Simulation summary

- rhombohedral CsS2Tm (R-3m), Tm self-interstitial: r²SCAN+rVV10 with HSE06 band edges zero-phonon line (ZPL) for hole capture at q = +2 2.11 eV, dFC (hole capture, initial charge state +2) 0.29 eV, average phonon energy ⟨ħω⟩ for hole trapping at a defect of charge +2 31 meV, lower-bound Huang-Rhys factor for capture of a hole by the defect with charge +2 9.1, classical hole capture barrier (q = +2) 2.91 eV, emission peak energy for radiative hole capture in charge state +2 1.82 eV
- double perovskite Ca3O6Te, Cl at the O position, Wyckoff position 4e at (0.26, 0.73, 0.43): r²SCAN with HSE06 band edges zero-phonon line (ZPL) for hole capture at q = 0 3.91 eV, dFC (hole capture, initial charge state 0) 1.42 eV, average phonon energy ⟨ħω⟩ for hole trapping at a defect of charge 0 68 meV, lower-bound Huang-Rhys factor for capture of a hole by the defect with charge 0 20.8, classical hole capture barrier (q = 0) 1.10 eV, emission peak energy for radiative hole capture in charge state 0 2.50 eV
- Na2PtSe2 (Cmc21), Pt on Na's site, site 4a at 0 0.06 0: r²SCAN with HSE06 band edges ZPL energy for electron capture by the +1 charge state 1.23 eV, relaxation energy for electron capture in charge state +1 0.77 eV
- orthorhombic Mg4SSe3 (Pmn2_1), missing S atom: r²SCAN+rVV10 with HSE06 band edges (remark: further charges may be stable) ZPL energy for electron capture by the +1 charge state 1.95 eV, relaxation energy for electron capture in charge state +1 1.17 eV, emission peak energy for radiative electron capture in charge state +1 0.78 eV, PL band width W(300 K) for electron capture by the +1 state 0.59 eV